DFT results

Within r²SCAN+rVV10 with HSE06 band edges, substitutional S on the As site (S_As) in InAs (remark: a further charge may be stable; this method missed its lab check) is found to have an upper limit of the stable charge-state range of 1 e and a lower limit of the stable charge states of 0.00 e.